Calculated properties

Compound	Space group	Case	Theory	Lattice parameter along the a axis [Å]	Lattice parameter c [Å]	Average nearest-neighbor distance at the 4-coordinate dopant site [Å]	Volumetric strain based on volume per atom [%]
Cd<sub>3</sub>SnTe<sub>4</sub>	I-42m	Sb<sub>Sn</sub> defect, 1 in 4	DFT (r2SCAN)	6.799	13.12	3.024	-0.134